DFT results

We ran r2SCAN+rVV10 on SiMeCl3 adsorbed on α-cristobalite SiO2(101) with 4.9 single silanols per nm² (not dissociated, surface concentration 0.61E14 cm-2) (remark: this method missed its lab check) and found that its energy of adsorption, negative when adsorption is favorable is -0.48 eV.

We ran r2SCAN+rVV10//rev-vdW-DF2 on CH3C(C)C(C)CHCHCC(ads) on Ru(0001) (remark: the same calculation in rev-vdW-DF2 missed its lab check) and found that its formation energy relative to CH4(g) and H2(g) is 9.80 eV.

When gaseous Ti(OEt)3 (name: triethoxotitanium) is calculated with ωB97M-V without VV10//ωB97X-D3(BJ), the electric dipole moment is 0.70 D.

We ran LAK on r2SCAN geometries on an O atom (bonded to 2 Ga and 2 Zn; 3.89 Å from the defect) at interstitial H (charge -1; as a hydroxyl; nearest metals Zn at 2.4 Å, Ga at 2.4 Å, Zn at 2.4 Å, Zn at 2.7 Å and Zn at 2.7 Å) in a-GaZnO (Ga:Zn = 1:2) (remark: such values missed their lab check; a learned potential made the glass; metals trap two of the electrons, and in HSE06 such forms are almost never as stable as charge +1) and found that its ¹⁷O C_Q is 0.87 MHz.

We ran DFT (r2SCAN) on GaN:S (P63mc, [S] = 1.2×10²¹ cm⁻³, 2.78% of N sites) (neutral dopants arranged periodically, fixed undoped r2SCAN cell, without spin-orbit interaction) (remark: not checked against measurements) and found that its M_rms·V_cell for dopant scattering of electrons (q = 0.61 Å⁻¹, states 1.21 eV from E_c) is 36 eV Å³.

We ran rev-vdW-DF2//r2SCAN+rVV10 on butylamine adsorbed on amorphous HfO2 with 6.7 OH per nm² (1.19 nm² cell) (remark: not checked against measurements; one patch of a glass that a learned potential made) and found that its energy of molecular adsorption, with negative values meaning bound is -1.30 eV.

We ran LAK on r2SCAN geometries on a Zn atom (bonded to 4 O; 2.68 Å from the defect) at interstitial H (charge +1; as a hydroxyl; nearest metals Zn at 2.7 Å, In at 2.7 Å, In at 2.9 Å, Zn at 3.0 Å and In at 3.2 Å) in a-InZnO (In:Zn = 2:1) (remark: such values missed their lab check; a learned potential made the glass) and found that its C_Q (e²qQ/h) of ⁶⁷Zn is 29.4 MHz.

When an O vacancy near the interface of amorphous Al2O3 on bixbyite In2O3(001) (0.1 Å into the amorphous Al2O3 from interface 1, at a site bonded to 2 Al + 2 In) is calculated with hybrid DFT (HSE06) (remark: one site in one model; shallow levels aren't counted; a nearby site is lower; a lower state of another sort isn't counted; a lower structure may be missing), the energetically favoured charge state throughout the energy gap of In2O3 in the bixbyite structure is 2 e.

When a shorted capacitor of tetragonal (P4mm) PbTiO3 (001) between Pt(001) electrodes (17 cation planes thick, ending in PbO, fcc Pt strained to fit the film, single domain, with Ba in place of all the outermost cations at its top interface) is calculated with PBEsol on r2SCAN+rVV10 geometries (remark: not checked against measurements; carriers spilled into the film in r2SCAN+rVV10, so barriers and fields reflect a pinned band edge, not the interface; an interface reacted), the shift in the average of the top and bottom electron barriers on switching the polarization from down to up is -0.60 eV.

When the 180° polarization domain wall on (11-20) in wurtzite-structure Al0.583In0.417N (armchair IDB, one randomly generated alloy supercell, N = 240 sites) is calculated with r2SCAN+rVV10 (remark: not checked against measurements), the σ_DW is 278 mJ/m² and the average barrier to domain-wall displacement by one step with the wall constrained to stay planar is 313 mJ/m².

We ran PBEsol ΔSCF on r2SCAN+rVV10 geometries on a Cl atom (bonded to Al, and to In of the surface) of intact adsorbed AlCl3 on bare amorphous InGaZnO4 substrate (coverage = 0.86/nm2) (remark: its lab check passed, but had no case like this; one small patch, and a learned potential made the glass) and found that its Cl 2p3/2 BE (vs. E_vac of the adsorbate-free surface, one-point calibration to experiment) is 204.72 eV.

We ran DFT (r2SCAN) on F migration by the interstitial mechanism in Mo3Al (space group Pm-3n) (at the highest saddle for diffusion in three dimensions, F next to 3 Mo and 2 Al) and found that its net Bader charge of fluorine is -0.92 e and its F Bader volume is 8.0 Å3.

When Ru substituting for Pt in free-standing monolayer 1T-PtSe2 is calculated with hybrid DFT (HSE06) (remark: such sites, shapes and spins missed their lab check), the Ru–Se bond length to the nearest neighbor (q = +1) is 2.38 Å, the Bader partial charge on the Ru atom, cell charge +1 is 0.54 e, the total spin magnetization for charge state 0 is 2 μB, the Ru–Se bond length to the nearest neighbor (q = 0) is 2.45 Å, the Bader partial charge on the Ru atom, cell charge 0 is 0.69 e and the total spin magnetization for charge state -1 is 1 μB.

We ran RPBE//rev-vdW-DF2 on Ru2Si3 (space group Pbcn) (remark: not checked against measurements) and found that its G_f at 200 °C (harmonic phonon calculation) is -0.596 eV atom⁻¹, its G_f at 300 °C (harmonic phonon calculation) is -0.596 eV atom⁻¹ and its G_f at 400 °C (harmonic phonon calculation) is -0.596 eV atom⁻¹.

We ran r2SCAN+rVV10//rev-vdW-DF2 on the conversion of adsorbed N2H4 and adsorbed oxygen into adsorbed NH2NH and adsorbed OH on W(110) (remark: the same calculation in rev-vdW-DF2 missed its lab check; the barrier may be too low, as DFT didn't follow the whole path) and found that its E_TS − E_IS, with the reactants adsorbed separately as the initial state is 0.66 eV.

When O bound to a monovacancy in V (space group Im-3m) (equilibrium vacancies, 1 bar H2O + 1 bar H2, compound formation excluded) is calculated with RPBE on rescaled r2SCAN geometries (remark: not checked against measurements; run without spin, though r2SCAN would give the crystal moments), the base-10 logarithm of the solid solubility of oxygen at 100 °C in atoms per matrix atom is -5.1, the base-10 logarithm of the solid solubility of oxygen at 400 °C in atoms per matrix atom is -3.5 and the base-10 logarithm of the solid solubility of oxygen at 800 °C in atoms per matrix atom is -2.6.

When the surface reaction Zn(C2H5)2_ads → Zn(C2H5)_ads + C2H5_ads on Mo(110) with a Zn precoverage of 14.3 × 10¹⁴ atoms/cm² (in-plane cell area 1.12 nm²) is calculated with rev-vdW-DF2 (remark: this method missed its lab check on clean surfaces' barriers), the intrinsic activation energy of the surface step, from the adsorbed reactant is 0.13 eV, the transition-state energy referenced to the vapour-phase reactant is -0.51 eV and the difference in gas-referenced transition-state energy between the covered and clean surfaces (covered − clean) is 1.14 eV.

When V on W (substitutional) in a freestanding 2H-WTe2 monolayer is calculated with hybrid DFT (HSE06) (remark: such sites, shapes and spins missed their lab check), the total spin magnetization for charge state +1 is 2 μB, the V–Te bond length to the nearest neighbor (q = +1) is 2.69 Å, the Bader partial charge on the V atom, cell charge +1 is 1.07 e, the total spin magnetization for charge state 0 is 1 μB, the V–Te bond length to the nearest neighbor (q = 0) is 2.66 Å and the Bader partial charge on the V atom, cell charge 0 is 1.06 e.

When the reaction BH3(g) + Cl* → BH2* + HCl(g) (exchange with a surface group; the two bonds swap partners) at a surface Ge atom next to Si on chlorine-covered Si(001) with a (2×1) reconstruction (in-plane supercell area of 2.36 nm²) is calculated with HSE06-D3(BJ)//r2SCAN+rVV10 with a ωB97M-V cluster correction (remark: not checked against measurements), the binding energy of the reactant to the surface (negative if bound) is -0.26 eV, the E(separated products) − E(separated reactants) is 0.44 eV, the energy change on going from infinitely separated reactants to surface-bound products, before any desorb is 0.05 eV and the energy change on desorption of the product molecule (adsorbed → gas) is 0.39 eV.

When the gas-phase dissociative ionization e⁻ + CH2=CHCN → C2H3⁺ + CN + 2 e⁻ (parent molecule: acrylonitrile) is calculated with B2GP-PLYP-D3(BJ)//ωB97X-D3(BJ) (remark: this method's mean absolute error is over its lab check's limit), the thermochemical threshold E_th(0 K) is 14.40 eV.

We ran rev-vdW-DF2//r2SCAN+rVV10 on the reaction [C4H12NSi]* + Mo(NtBu)2(NMe2)2 → NMe2* + [C4H12NSi]Mo(NtBu)2(NMe2)* (Mo(NtBu)2(NMe2)2 = bis(tert-butylimido)bis(dimethylamido)molybdenum) at a full inhibitor layer of bis(dimethylamino)dimethylsilane (bound by SiMe2(NMe2)2 → SiC4H12N* + C2H6N*; 1.1 per nm²) on bare TiN(100) (1.78 nm² cell) (remark: not checked against measurements; other bonds change too) and found that its ΔE_rxn (separated reactants → adsorbed products) is 1.15 eV.

When strontium-doped Hf0.75Zr0.25O2 in the polar Pca2_1 phase, Sr on 3.12% of cation sites with compensating V_O on 1.56% of O sites (fully relaxed, single Hf23Zr8SrO63 SQS) is calculated with DFT-PBEsol (remark: not checked against measurements), the bulk modulus K (VRH) is 207 GPa and the Hill-averaged shear modulus is 103 GPa.

We ran DFT-PBEsol on strontium-doped HfO2 in the polar Pca2_1 phase, Sr on 3.12% of cation sites with compensating V_O on 1.56% of O sites (single-domain (111) epitaxial film at 0% in-plane biaxial strain, single Hf31SrO63 SQS, 1 ∥ long axis, 3 ∥ polarization defined relative to the fluorite phase) (remark: not checked against measurements) and found that its C44 is 87 GPa, its C55 is 84 GPa and its C66 is 119 GPa.

When C (space group Fd-3m) ((111)[11-2] shear at a constant hydrostatic pressure of 8 GPa, other stress components relaxed, stress and strain relative to the hydrostatic state) is calculated with DFT (r2SCAN), the shortest C–C bond length at peak stress among bonds present in the unstrained crystal is 1.48 Å and the d_max(C–C) at peak stress over the neighbour pairs of the undeformed lattice is 1.68 Å.

We ran PBEsol (partly with r2SCAN force constants) + T-matrix and Boltzmann transport on the Fe interstitial (Fe_i) in 4H-SiC (4H host, 1×10²⁰ defects per cm³ in charge state -2, scattering by free electrons and holes omitted) (remark: the same calculation in r2SCAN missed its lab check on dopants that give free carriers; the defect's scattering is probably a little low; from a small supercell, whose images affect the defect strongly) and found that its average phonon-defect relaxation rate 1/τ at 2 THz, force-constant change only is 0.14 ns⁻¹, its average phonon-defect relaxation rate 1/τ at 3 THz, force-constant change only is 0.69 ns⁻¹, its average phonon-defect relaxation rate 1/τ at 4 THz, force-constant change only is 2.1 ns⁻¹, its average phonon-defect relaxation rate 1/τ at 6 THz, force-constant change only is 11 ns⁻¹, its average phonon-defect relaxation rate 1/τ at 8 THz, force-constant change only is 75 ns⁻¹ and its average phonon-defect relaxation rate 1/τ at 12 THz, force-constant change only is 66 ns⁻¹.

We ran r2SCAN with HSE06 band edges on a Fe dopant on an In site (FeIn) in wurtzite InN (remark: an unsure finite-size correction; less sure for a partly filled d or f shell; a charge may not be stable; this method missed its lab check) and found that its (+3/+2) thermodynamic transition level above the valence band edge is 0.09 eV, its (+3/+2) thermodynamic transition level below the conduction band edge is 0.59 eV, its (+2/+1) thermodynamic transition level above the valence band edge is 0.19 eV and its (+2/+1) thermodynamic transition level below the conduction band edge is 0.49 eV.

We ran RPBE on rescaled r2SCAN geometries on a suspended (010)-oriented film, 1.08 nm in thickness, of PtSi (space group Pnma) (6 monolayers, 300 K, transport along [001]) (remark: not checked against measurements) and found that its Sharvin conductance per width G_Sh/W at a Fermi-level offset of -0.2 eV is 3.42 G₀/nm, its Sharvin conductance per width G_Sh/W at a Fermi-level offset of -0.1 eV is 4.45 G₀/nm, its Sharvin conductance per width G_Sh/W at a Fermi-level offset of +0.1 eV is 4.87 G₀/nm and its Sharvin conductance per width G_Sh/W at a Fermi-level offset of +0.2 eV is 4.92 G₀/nm.

When the complex formed by Ga at a substitutional site and the C interstitial (Ga_Si–C_i) in c-Si (charge 0, spin 1/2, about C2v symmetry, nucleus: Si with 4 Si at 2.36 to 2.37 Å, 4.95 Å from the atom with the most spin, mean of 4 alike) is calculated with hybrid DFT (HSE06), the Voronoi spin population of the atom is 0.001 electrons and the s-projected spin magnetization within the atom's PAW sphere is 0.001 electrons.

When the gas-phase dissociative electron attachment e⁻ + Ga(iPr) → Ga⁻ + iPr is calculated with r2SCAN-D4//ωB97X-D3(BJ) (remark: not checked against measurements; an atom's spin-orbit lowering may be too small), the thermochemical threshold E_th(0 K) is 1.59 eV.

When an In atom (bonded to 6 O at 2.10 to 2.38 Å) in amorphous oxide with a metal composition of In:Ga:Zn = 3:1:2 (pristine, quenched model 4) is calculated with r2SCAN with semicore states (remark: such values missed their lab check, which had only other elements; a learned potential made the glass), the ¹¹⁵In quadrupolar coupling constant C_Q is -262 MHz.

We ran HSE06-D3(BJ) on r2SCAN+rVV10 geometries on few-layer WSe2 (4 layers) with AbA CaC AcA CaC stacking order (stacking listed bottom to top, anions in uppercase) (remark: not checked against measurements) and found that its change in electrostatic potential from the bottom vacuum to the top vacuum is 45.9 mV and its out-of-plane 2D polarization (positive upward) is 0.406 pC/m.

We ran DFT (r2SCAN) on an O atom (bonded to 3 In and 1 Zn; 3.66 Å from the defect) at interstitial H (charge -1; as H on metal; nearest metals In at 1.8 Å, In at 2.2 Å, Zn at 2.4 Å, In at 2.5 Å and In at 3.1 Å) in amorphous oxide with a metal composition of In:Ga:Zn = 4:2:3 (remark: such values missed their lab check; a learned potential made the glass; usually not the lowest form at this charge) and found that its ¹⁷O C_Q is -2.72 MHz and its η (EFG) is 0.37.